When an In atom (with a share of the trapped electrons; neighbours O at 2.12, 2.15 and 2.18 Å; nearest metal Zn at 2.76 Å; 1.23 Å from the defect) at an O vacancy (charge 0; the missing O was bonded to 2 In and 1 Zn; nearest metals In at 1.2 Å, In at 2.1 Å, Zn at 2.2 Å, Zn at 3.1 Å and In at 3.4 Å) in amorphous indium zinc oxide with an atomic In:Zn ratio of 5:1 is calculated with HSE06 ΔSCF on r²SCAN geometries (remark: not checked against measurements; a learned potential made the glass), the core-level In 3d binding-energy shift (relative to its element's mean in the defect-free film) is -0.03 eV.